Calculated properties

binary-encounter-Bethe (BEB) theory on G0W0 levels//ωB97X-D3(BJ) run on gaseous MoO2Br, name: bromodioxomolybdenum (remark: not checked against measurements) finished: electron-impact TICS at 10 eV = 0.0199 Å², electron-impact TICS at 12 eV = 0.220 Å², electron-impact TICS at 15 eV = 1.55 Å², electron-impact TICS at 20 eV = 4.22 Å², electron-impact TICS at 30 eV = 7.68 Å², electron-impact TICS at 50 eV = 10.6 Å²
rev-vdW-DF2//r2SCAN+rVV10 run on initially bare Ru(10-10), after adsorbing 4.4 I per nm², reaction HI(g) → I(surface) + 1/2 H2(g), 0.92 nm² cell (remark: r2SCAN+rVV10 missed its lab check; r2SCAN+rVV10's magnetism here may be an artefact) finished: ΔEr averaged over coverage from 0 to this value = -2.46 eV
ωB97M-V//r2SCAN+rVV10 run on bare monoclinic HfO2(001), etch step *HfCl2 + HCl(g) → *HfCl2-Cl + H (on 1 O), where Cl is shared with Hf (HCl splitting its H-Cl bond; once the site has reacted with 2 HCl), 1.06 nm² cell (remark: not checked against measurements; the surface is metastable, as it has a lower form) finished: E(product) − E(separated reactants) = -1.14 eV
HSE run on zinc-blende boron nitride, Fe atom occupying a B lattice site, charge -1, spin 2, about D2d symmetry, nucleus: N with 4 B at 1.54 to 1.57 Å, 3.99 Å from the atom with the most spin, mean of 8 alike finished: l = 1 component of the spin population in the atom's PAW sphere = 0.004 electrons
r²SCAN run on wurtzite gallium mononitride (P63mc, #186), defect pair of a B atom occupying a Ga lattice site and a Be atom occupying a Ga lattice site, charge 0, Cs symmetry, local vibrational mode: the highest of 11, shared by the defect's Be and B finished: isotopic shift Δν in the harmonic approximation (¹⁰B relative to ¹¹B at the B atom of the defect) = 17.5 cm^-1, isotopic shift in harmonic frequency on replacing ¹⁴N with ¹⁵N at a site 1.69 Å from the defect's Be = -2.7 cm^-1
ωB97M-V//ωB97X-D3(BJ) run on gas-phase dissociative electron attachment e⁻ + Co(tBu-dad)2 → Co(tBu-dad) + tBu-dad⁻, tBu-dad: 1,4-di-tert-butyl-1,4-diazabutadiene (remark: not checked against measurements; spin-contaminated; a ground state's spin is unsure) finished: reaction threshold energy from thermochemistry at 0 K = 3.24 eV
HSE06 on r2SCAN geometries run on amorphous Ga-Zn oxide (Ga:Zn = 1:2), O atom (bonded to 2 Ga and 1 Zn; 2.80 Å from the defect) at interstitial H (charge -1; as H on metal; nearest metals Zn at 1.7 Å, Zn at 1.8 Å, Zn at 1.9 Å, Zn at 2.6 Å and Zn at 3.3 Å) (remark: such values missed their lab check; a learned potential made the glass; usually not the lowest form at this charge) finished: ¹⁷O C_Q = 4.87 MHz
rev-vdW-DF2 run on β-phase Si3N4 (0001) surface with areal densities of 6.0 NH2/nm² and 6.0 NH/nm², band of the free N-H stretch of hydrogen-bonded NH2 bonded to Si (the lower in wavenumber of 2 such; one mode per cell) at the reacting site after the step N-HfCl(NH2)2* + NH3 → N-Hf(NH2)3* + HCl (earlier: HfCl4 binds at N-H and loses Cl as HCl, then NH3 replaces the grafted group's Cl with NH2, releasing HCl (twice)), slab model with a cell area of 1.5 nm² (remark: such values missed their lab check in r2SCAN+rVV10; the product may have lower forms) finished: harmonic frequency ω = 3412 cm^-1
harmonic transition-state theory on r2SCAN+rVV10//rev-vdW-DF2 run on reaction Ti(N(CH3)2)Cl* → Ti(N(CH3)2)* + Cl* on Si/Ti-terminated C54-TiSi2(131) (axes a < b < c) (remark: the same calculation in rev-vdW-DF2 missed its lab check on barriers; the saddle has no imaginary mode on a rigid slab) finished: log10(k1/s⁻¹), forward step, T = 200 °C = -2.4, log10(k1/s⁻¹), forward step, T = 300 °C = 0.2, log10(k1/s⁻¹), forward step, T = 400 °C = 2.1, log10 of the backward rate constant in site⁻¹ s⁻¹ at 300 °C and unit coverages = 9.9
HSE06 on r2SCAN geometries run on amorphous In-Ga-Zn oxide (In:Ga:Zn = 1:3:6), O atom (bonded to 3 Zn; to 4 Zn without the defect; 3.97 Å from the defect) at interstitial H (charge +1; as a hydroxyl; nearest metals Zn at 2.4 Å, Zn at 2.4 Å, Zn at 2.5 Å, Ga at 2.6 Å and Zn at 2.6 Å) (remark: such values missed their lab check; a learned potential made the glass) finished: ¹⁷O C_Q = 3.05 MHz
HSE06 ΔSCF run on Hf0.5Zr0.5O2/SiO2 on Si(001), O atom (bonded to 1 Si at 1.63 Å and 1 Hf at 1.97 Å with an angle of 142°; 0.8 Å from the defect's centre; 0.8 Å into the amorphous SiO2 from the SiO2/Hf0.5Zr0.5O2 interface nearest the channel's lower face) at an O vacancy (charge 0; 0.8 Å into the amorphous SiO2 from the SiO2/Hf0.5Zr0.5O2 interface nearest the channel's lower face) in a stack (remark: atoms' shifts narrowly missed their lab check; one small model of the interface; atoms move off their sites) finished: ΔEB(O 1s) relative to the same atom in the defect-free system = -1.57 eV
r2SCAN+rVV10//rev-vdW-DF2 run on the reaction MoOBr4* → MoOBr3* + Br* on Si-terminated Mo5Si3(110) (remark: this method puts whole depositions too far uphill) finished: reaction energy relative to isolated adsorbed species, without coadsorbate interactions = -1.28 eV